Computed values

r²SCAN run on MoHfO5 in No. 6 finished: hole effective mass mh* harmonically averaged over directions = 2.018 m₀
MACE-MPA-0 (machine-learned potential) run on Ni2LaBO6 in No. 155 (remark: doubtful: it relaxed to a cell whose proportions differ from the given one's by over 8%) finished: G_VRH = 38.49 GPa, isotropic Young's modulus in the Voigt–Reuss–Hill (VRH) scheme = 104.9 GPa, elastic modulus C11 = 266.4 GPa, elastic modulus C12 = 153.9 GPa, elastic modulus C13 = 60.73 GPa, elastic modulus C33 = 152.2 GPa
GGA-PBEsol run on Mg3HgS2Se2 in No. 156 finished: bulk modulus K = 53 GPa
GGA-PBEsol run on CoRuSi2 in No. 4, -1% biaxial strain in the (001) plane finished: net spin moment = 0.13 μB/atom
LAK run on WOS in No. 65, +2% uniaxial strain along [100] finished: theoretical VBM–CBM gap = 0.00 eV
HSE06@PBE run on Zn2SSe in P-4m2, +1.5% biaxial strain in the (001) plane finished: theoretical VBM–CBM gap = 2.45 eV
GGA-PBE run on RuFeTe2Se2 in P2/m, +1% biaxial strain in the (100) plane (remark: doubtful) finished: cell volume per atom = 20.4 A^3/atom
PBE+D3(BJ) run on Bi2TaScCl2 in No. 10 finished: E_f = -0.61 eV atom⁻¹